Formula & System & Functional & Remark & Cl 2p3/2 core-electron binding energy (CEBE) from the adsorbate-free substrate's vacuum level on a scale anchored to one measured line [eV] \\
\hline
α-cristobalite SiO₂(101) surface with 4.9 single silanol groups per nm² & Cl atom (bonded to Al) of intact adsorbed AlCl3, at a coverage of 0.61/nm² & PBEsol ΔSCF on r2SCAN+rVV10 geometries & its lab check passed, but had no case like this & 204.76 \\